Computed values

Calculations on the reaction S-S + HBr → S-Br + H-S of one molecule with one S-S bond in GeS2 with an amorphous structure (at one 2.06 Å bond picked as typical, with the attacked S bonded to 1 S and 1 Ge, and the leaving S to 1 S and 1 Ge at an angle of 94° to the bond, with the molecule beside it, before it reacts) with r²SCAN+rVV10 (remark: a learned potential made the glass) yield an attacked-S Bader charge of -0.32 e, a Bader charge on the leaving S atom of -0.31 e, a Bader charge of the molecule-derived Br of -0.20 e and a partial charge (Bader) on the transferred H of 0.16 e.